First-principles data

formula, case, functional, remark, result
amorphous ternary oxide containing gallium and zinc in a mole ratio of 1 to 1, "O vacancy with one H 2.5 Å away (charge 0; as H on metal; the missing O was bonded to 1 Ga and 2 Zn; the metals nearest to the vacant site are Ga at 1.6 Å, Zn at 1.7 Å, Zn at 2.3 Å, Ga at 3.2 Å and Ga at 3.4 Å)", HSE06 on r2SCAN geometries, not checked against measurements; a learned potential made the glass; this form is never the stable one in HSE06, "rms width of the whole ESR spectrum from In, Ga and H hyperfine coupling 28.2 mT; root-mean-square width of the entire electron spin resonance spectrum arising from indium, gallium and hydrogen hyperfine interactions (neglecting the nucleus that broadens it most) 2.9 mT; normalized participation ratio of the spin density (~160-atom cell) 0.037"
amorphous ternary oxide containing indium and gallium in a mole ratio of 2 to 1, O vacancy (charge +1), LAK on r2SCAN geometries, not checked against measurements; a learned potential made the glass; such forms are almost never the stable ones; most sites may ionize in a larger cell; some sites aren't minima in HSE06; some sites ionize in HSE06, "mean overall electron spin resonance rms line width due to In, Ga and H hyperfine structure across 17 sites 199.3 mT; σ of the entire EPR pattern (In, Ga and H hfs), min of 17 sites 66.5 mT; total In, Ga and H hyperfine broadening of the ESR signal (1σ), highest of 17 sites 437.5 mT; site-to-site scatter (1σ, 17 sites) in the standard deviation of the entire EPR pattern arising from In, Ga and H hyperfine interactions 110.0 mT"